Calculated properties

Within optB86b-vdW, Mo2V2S7Se (space group P1) is found to have a density of states within about 0.4 eV of the Fermi energy of 0.567 states/eV per atom. HfTi3Cu2 (space group P4mm) was studied in OFR2, where its density of states within about 0.4 eV of the Fermi energy equals 0.717 states/eV per atom. V(Nb)⁰ (site 3 of 3) in Nb5TiC3 (space group No. 146) (supercell size: 36 atoms) was studied in r2SCAN, where its density of states within about 0.4 eV of the Fermi energy equals 0.590 states/eV per atom. Va(Hf)⁰ (site 2 of 2) in VHf4C5 (space group No. 166) (supercell size: 30 atoms) was studied in vdW-DF2, where its density of states within about 0.4 eV of the Fermi energy equals 0.280 states/eV per atom. Ti(Sc) (next to 4 Pt and 4 Rh) in PtRh2Sc3 (space group No. 123) (dopant: Ti, 8.33%) was studied in r2SCAN, where its density of states within about 0.4 eV of the Fermi energy equals 0.544 states/eV per atom. AuPd14Mn (space group No. 123) was studied in HSE06, where its density of states within about 0.4 eV of the Fermi energy equals 0.568 states/eV per atom, its electron spin polarization in an energy window around E_F equals -62.30 % and its largest atomic spin magnetic moment equals 4.478 μB. Within r2SCAN, a neutral N interstitial in Nb3WAl2C2 (space group P3m1) (32-atom cell) is found to have a density of states within about 0.4 eV of the Fermi energy of 0.361 states/eV per atom. BiTi2Hf2Sb (space group No. 107) was studied in PBEsol, where its density of states within about 0.4 eV of the Fermi energy equals 0.690 states/eV per atom.